DFT results

[DFT (r2SCAN)] SrLaPd₂Sb₂ in P-3m1: volume = 26.5 Å^3/atom
[rMS-RPBEl] MgPb₂Sn₂Se₅ in R3m: E_form = -0.53 eV/atom
[PET-OMAD-S (machine-learned potential)] Ag2ZnSiSSe3 in Cm, -1.6% biaxial strain in the (100) plane: volume = 22.2 Å^3/atom
[PBE0] Sr2H4SeS3 in Cm, -3% uniaxial strain along [001], other dimensions held: calculated electronic band gap = 4.94 eV
[DFT (PBEsol)] ZnCdGa₄O₈ in C2/m, +2.4% shear, axes [001] and [010] (remark: doubtful): mean electronic dielectric constant ε∞ = 4.711, directionally averaged long-wavelength refractive index = 2.171
[DFT-LDA] Mo₂SnS₂Se₄ in P3m1 (remark: without LO-TO splitting): highest phonon wavenumber at q = 0 (without LO–TO splitting) = 375 1/cm
[DFT (PBEsol)] ZnSnPAs in R3m: compression modulus = 62 GPa
[DFT (PBEsol)] RbLuO₂ in P6₃/mmc: E_form = -2.78 eV/atom
[HSEsol] AlPd₂Ga in Cmcm: density of states within about 0.2 eV of the Fermi energy = 0.240 states/eV per atom
[hybrid DFT (HSE06)] Cu4Zr2Se3S3 in Cm: calculated electronic band gap = 1.36 eV
[DFT (PBEsol)] V₆Mo₃MnCr₂ in Cmmm, ε_[010] = -1.2%, uniaxial (remark: without LO-TO splitting): highest phonon wavenumber at q = 0 (without LO–TO splitting) = 337 1/cm
[hybrid DFT (HSE06)] Li2HgPbO4 in I-42m: calculated electronic band gap = 1.63 eV
[r²SCAN+SOC] Tl3BiTe4 in I4/mmm: E_form = -0.21 eV/atom
[WC] Cu₂CdSnS₂Se₂ in Fmm2 (remark: doubtful: the gap is so narrow that the bands may be crossed or inverted): calculated minimum vertical band gap = 0.029 eV
[r²SCAN+D3(BJ)] SiO₂ (silica) in P6₃22: E_form = -3.01 eV/atom [experimental value: SiO2 (α-quartz): formation enthalpy -910.7 kJ/mol (298 K, assessed for consistency with phase equilibria)]
[DFT (PBEsol)] CrFe2ScN in P4/mmm (remark: doubtful: the cell isn't fully relaxed): volume = 11.0 Å^3/atom
[HSE06+BSE] CsLaS₂O₈ in P-3m1 (remark: doubtful): binding energy of the first direct exciton = 1.788 eV, excitation energy of the lowest-lying bright excitonic state = 5.135 eV, refractive index n at 589 nm with electron-hole interaction = 1.625
[DFT (r2SCAN)] AgSnF₆ in P-1, biaxially strained by +3% in the (001) plane, cell otherwise fixed (remark: without LO-TO splitting): highest phonon wavenumber at q = 0 (without LO–TO splitting) = 596 1/cm
[WC] YNiZn₄ in R3m: E_form = -0.27 eV/atom
[hybrid DFT (HSE06)] HfAg in P2₁/m: min. optical phonon freq. at Γ (imag. as negative) = 69.82 1/cm
[DFT (r2SCAN)] Ni₄MnGe₃ in Im-3m (remark: not the ground state): net magnetization = 0.56 μB/atom
[DFT (PBEsol)] YCu₄Zn₂ in I4/mmm: density of states within about 0.2 eV of the Fermi energy = 0.467 states/eV per atom, isotropic shear modulus μ (Hill approximation) = 42.07 GPa, Hill-averaged Young's modulus = 112.7 GPa, elastic modulus C11 = 174.4 GPa, elastic modulus C12 = 108.1 GPa, elastic modulus C13 = 68.32 GPa
[DFT-LDA] NaBaSrO6I in F-43m: volume = 13.6 Å^3/atom
[DFT (PBEsol)] Zn₃CdO₂S₂ in C2, +3% (001) biaxial strain (remark: without LO-TO splitting): highest phonon wavenumber at q = 0 (without LO–TO splitting) = 439 1/cm